Calculated properties

Calculations on a two-atom system of uncharged Sc and Se in free space (lowest electronic state found, the interaction energy over the bare nuclei's repulsion) with scalar-relativistic r2SCAN (remark: not checked against measurements) yield a φ(r = 2 Å) of -0.000739.

Calculations on a two-atom system of uncharged P and Mo in free space (lowest electronic state found, the interaction energy over the bare nuclei's repulsion) with scalar-relativistic r2SCAN (remark: not checked against measurements) yield a φ(r = 1.8 Å) of -0.000254 and a φ(r = 2 Å) of -0.000639.

Calculations on a two-atom system of uncharged Fe and Os in free space (lowest electronic state found, the interaction energy over the bare nuclei's repulsion) with scalar-relativistic r2SCAN (remark: not checked against measurements; lacks spin-orbit coupling, which matters here) yield a φ(r = 1.6 Å) of 0.000129, a φ(r = 1.8 Å) of -7.5e-05 and a φ(r = 2 Å) of -0.000187.

Calculations on a two-atom system of uncharged Mn and I in free space (lowest electronic state found, the interaction energy over the bare nuclei's repulsion) with scalar-relativistic r2SCAN (remark: not checked against measurements) yield a φ(r = 0.7 Å) of 0.0238, a φ(r = 0.8 Å) of 0.0169, a φ(r = 0.9 Å) of 0.0123, a φ(r = 1 Å) of 0.00887, a φ(r = 1.1 Å) of 0.00628 and a φ(r = 1.2 Å) of 0.00451.

Calculations on a two-atom system of uncharged Cl and Pd in free space (lowest electronic state found, the interaction energy over the bare nuclei's repulsion) with scalar-relativistic r2SCAN (remark: not checked against measurements) yield a φ(r = 1.2 Å) of 0.00432, a φ(r = 1.3 Å) of 0.00287, a φ(r = 1.4 Å) of 0.00182, a φ(r = 1.5 Å) of 0.00106, a φ(r = 1.6 Å) of 0.000515 and a φ(r = 1.8 Å) of -0.000152.

Calculations on a two-atom system of uncharged Rh and Ag in free space (lowest electronic state found, the interaction energy over the bare nuclei's repulsion) with scalar-relativistic r2SCAN (remark: not checked against measurements) yield a φ(r = 2.4 Å) of -0.000135.

Calculations on an isolated pair of neutral Ti and Ge atoms (lowest electronic state found, the interaction energy over the bare nuclei's repulsion) with scalar-relativistic r2SCAN (remark: not checked against measurements; r2SCAN's free Ti atom has a configuration that isn't the lowest in CCSD(T)) yield a φ(r = 0.9 Å) of 0.0141, a φ(r = 1 Å) of 0.00998, a φ(r = 1.1 Å) of 0.00699, a φ(r = 1.2 Å) of 0.00485, a φ(r = 1.3 Å) of 0.00332 and a φ(r = 1.4 Å) of 0.00224.

Calculations on a two-atom system of uncharged Fe and Se in free space (lowest electronic state found, the interaction energy over the bare nuclei's repulsion) with scalar-relativistic r2SCAN (remark: not checked against measurements) yield a φ(r = 2 Å) of -0.000520.

Calculations on a two-atom system of uncharged Zn and In in free space (lowest electronic state found, the interaction energy over the bare nuclei's repulsion) with scalar-relativistic r2SCAN (remark: not checked against measurements) yield a φ(r = 0.3 Å) of 0.129, a φ(r = 0.35 Å) of 0.101, a φ(r = 0.4 Å) of 0.0807, a φ(r = 0.45 Å) of 0.0653, a φ(r = 0.5 Å) of 0.0517 and a φ(r = 0.6 Å) of 0.0331.

With scalar-relativistic r2SCAN, we obtain for a two-atom system of uncharged Au and Hg in free space (lowest electronic state found, the interaction energy over the bare nuclei's repulsion) (remark: not checked against measurements) a φ(r = 1.6 Å) of 0.000504, a φ(r = 1.8 Å) of 0.000218, a φ(r = 2 Å) of 7.71e-05, a φ(r = 2.2 Å) of 1.22e-05, a φ(r = 2.4 Å) of -1.43e-05 and a φ(r = 2.6 Å) of -2.23e-05.

With scalar-relativistic r2SCAN, we obtain for an isolated pair of neutral Y and Cd atoms (lowest electronic state found, the interaction energy over the bare nuclei's repulsion) (remark: not checked against measurements) a φ(r = 1.3 Å) of 0.00300, a φ(r = 1.4 Å) of 0.00221, a φ(r = 1.5 Å) of 0.00164, a φ(r = 1.6 Å) of 0.00122, a φ(r = 1.8 Å) of 0.000674 and a φ(r = 2 Å) of 0.000363.

With scalar-relativistic r2SCAN, we obtain for an isolated pair of neutral W and Tl atoms (lowest electronic state found, the interaction energy over the bare nuclei's repulsion) (remark: not checked against measurements; lacks spin-orbit coupling, which matters here) a φ(r = 2 Å) of 0.000103, a φ(r = 2.2 Å) of 2.67e-05, a φ(r = 2.4 Å) of -1.69e-05 and a φ(r = 2.6 Å) of -4.03e-05.